Simulation summary

| Crystal | Space group | Case | Method | Result |
|---|---|---|---|---|
| ordered Sc0.5Ga0.5N | R-3m | +1% uniaxial deformation along [0001] | DFT-r2SCAN | computed band gap 1.84 eV |
| ordered In0.5Ga0.5P0.75As0.25 | Fmm2 | - | DFT (LDA) | volume 22.6 Å³ per atom |